MgBe3Se4 (P-4m2)
functional: HSE06
total magnetic moment per atom: 0.00 μB/atom